DFT results

zincblende SiGe, tungsten interstitial (W_i), ordered alloy, spin-1/2 defect with charge +1, symmetry close to C_3v; HSE06 hybrid DFT (remark: sensitive to the k-mesh); total spin population on the Ge atoms: 0.42 electrons; total spin population on the Si atoms: 0.18 electrons; total spin population on the W atoms: 0.40 electrons
amorphous Al2O3 surface carrying 7.2 × 10¹⁴ OH/cm², band of the O-H stretch of hydrogen-bonded OH bonded to two Al (the higher in wavenumber of 2 such; one mode per cell) at the reacting site after the step O-H* + HfCl4 → O-HfCl3* + HCl, in-plane cell area of 1.1 nm²; rev-vdW-DF2 (remark: one small patch, and a learned potential made the glass; other bonds also changed, which the equation doesn't show; the product may have lower forms); bond length averaged over the stretching bonds: 0.994 Å